Computed values

| Formula | System | Theory | Remark | Polar displacement of the metals along the metal-oxygen chain axis [Å] |
|---|---|---|---|---|
| single layer of NbOI2-type NbOI2 | polar input structure, geometry optimized | DFT (r2SCAN) | the same calculation in r2SCAN+rVV10 missed its lab check | 0.133 |
| single-layer NbOBr2 with the NbOI2-type structure | relaxed from an initially polar configuration at a biaxial strain of -2% | r2SCAN+rVV10 | this method missed its lab check; it has no polar well | 0.001 |
| an NbOI2-type monolayer of NbOCl2 | at +2% biaxial strain, relaxed from a polar start | DFT-PBEsol | the same calculation in r2SCAN+rVV10 missed its lab check | 0.178 |